DFT results

formula & case & theory & remark & Al 2p3/2 binding energy (referenced to the vacuum level of the adsorbate-free surface, calibrated to one measured line) [eV] \\
\hline
clean α-Al$_{2}$O$_{3}$(0001) slab & surface Al atom (bonded to 3 O, and to N of the adsorbate; 0.3 Å above the adsorbate-free surface's top heavy atom) beside intact adsorbed HNEt2, adsorbed at a surface density of 0.73 × 10¹⁴ per cm² & PBEsol ΔSCF on r2SCAN+rVV10 geometries & its calibration, in a metal, may not carry over & 78.09 \\